Simulation summary

Cu$_3$(AsO$_4$)$_2$(011) surface (P$\bar{1}$), top layer Cu, then O by r2SCAN => surface energy 0.69 J/m2
tetragonal YOF (P4/nmm), O vacancy by r²SCAN with HSE06 band edges (remark: further charges may be stable) => transition level above valence band (-1/-2) 6.14 eV, transition level below conduction band (-1/-2) 0.50 eV
LiGeSe$_2$ (P$\bar{1}$), Br-for-Se substitution, crystallographic site 2i, (x, y, z) = (0.26, 0.66, 0.07) by DD-RSH-CAM => transition level above valence band (+1/-1) 1.78 eV, transition level below conduction band (+1/-1) 0.83 eV
ordered AlSb$_{0.5}$As$_{0.5}$ (P$\bar{4}$m2), interstitial As, growth conditions giving the lowest defect formation energy by r²SCAN+rVV10 with HSE06 band edges => formation energy with Fermi level in mid gap 3.18 eV
ZrO2, F migration by the vacancy mechanism, monoclinic, on O's site, paired with a vacancy of O, charge +1 by HSE06 (remark: this method missed its lab check) => migration barrier (within the (1 0 0) plane) 2.70 eV
RbSmMo$_2$O$_8$ (Pbcn), Pr-for-Sm substitution, growth conditions giving the lowest defect formation energy by r²SCAN with HSE06 band edges => formation energy with Fermi level in mid gap -0.07 eV
Mg$_2$ZnSe$_2$S (Cmc2$_1$), F-for-S substitution by r²SCAN with HSE06 band edges => transition level above valence band (+1/-1) 2.66 eV, transition level below conduction band (+1/-1) 0.87 eV
Sc2Se3 (Fddd), (010) surface, ending in Sc2Se3 over Sc2Se3, from the bulk band edges by HSE06 => electron affinity 4.26 eV